Compound & Space group & Functional & Minimum first-shell distance around Al [Å] & Longest center-to-vertex distance in the Al coordination polyhedron [Å] \\
\hline
Al$_8$P$_7$As & Cm & GGA-PBEsol & 2.373 & 2.607 \\